When a neutral Ba vacancy in Ba2CuO2F (R-3m) (42-atom cell) is calculated with r2SCAN+D3(BJ)-ATM, the calculated maximum gap around the Fermi energy is 2.623 eV and the calculated E_LUMO − E_HOMO is 0.000 eV.